Computed values

PW6B95-D3(BJ)//ωB97X-D3(BJ) predicts that the reactant-side complex on the gas-phase pathway from HfI4 + cyclo[OSiH2OSiH2OSiH2] to Hf(OSiH2OSiH2OSiH2I)I3 (singlet; second reactant: a molecular model of a siloxane ring of three Si; surface modeled: silica) (remark: not checked against measurements) has a H − H(separated reactants) at 298 K of -40.6 kJ/mol. ωB97M-V//ωB97X-D3(BJ) predicts that the reactant complex of the gas-phase ligand exchange Nb(CH3)3Cl2 + AlH3 → NbH(CH3)2Cl2 + AlH2(CH3) (singlet) (remark: not checked against measurements) has a H − H(separated reactants) at 298 K of -102.5 kJ/mol. PW6B95-D3(BJ)//ωB97X-D3(BJ) predicts that the gas-phase HfF4 + SiH2Cl2 silylation product complex before separation into Hf(SiHCl2)F3 and HF (singlet state) (remark: not checked against measurements) has a H − H(separated reactants) at 298 K of 153.3 kJ/mol. PBE0-D3(BJ)//ωB97X-D3(BJ) predicts that the complex of IrClF5 with AlCl2F formed when IrF6 and AlCl3 exchange ligands in the gas phase (spin multiplicity 4) (remark: not checked against measurements; strong spin-orbit coupling is left out) has a H − H(separated reactants) at 298 K of -163.3 kJ/mol. PW6B95-D3(BJ)//ωB97X-D3(BJ) gives the reactant complex of the gas-phase reaction Ru(chd)(CO)2 + SiH(OSiH3)3 → RuH(Si(OSiH3)3)(chd)(CO)2 (singlet; second reactant: a molecular model of a hydride; surface modeled: silica; chd: 1,3-cyclohexadiene) (remark: not checked against measurements) a H − H(separated reactants) at 298 K of -60.7 kJ/mol. PBE0-D3(BJ)//ωB97X-D3(BJ) predicts that the reactant complex of the gas-phase protolysis Pt(acac)2 + N2H4 → Pt(NH2NH)(acac) + Hacac (singlet; Hacac: acetylacetone (enol), acac: acetylacetonate) (remark: not checked against measurements) has a H − H(separated reactants) at 298 K of -26.1 kJ/mol. PBE0-D3(BJ)//ωB97X-D3(BJ) predicts that the product complex of the gas-phase silylation Ni(CH2CHCH2)Cp + SiH2Cl2 → Ni(SiHCl2)Cp + CH3CHCH2 (singlet state) (remark: not checked against measurements) has a H − H(separated reactants) at 298 K of -98.8 kJ/mol. r2SCAN-D4//ωB97X-D3(BJ) predicts that the reactant complex of the gas-phase reaction Ru(dmpd)2 + Si(OH)4 → Ru(OSi(OH)3)(dmpd) + Hdmpd (singlet; second reactant: a molecular model of a silanol, in a model with no Si-H; surface modeled: silica; Hdmpd: 2,4-dimethyl-1,3-pentadiene, dmpd: 2,4-dimethylpentadienyl) (remark: not checked against measurements) has a H − H(separated reactants) at 298 K of -33.4 kJ/mol.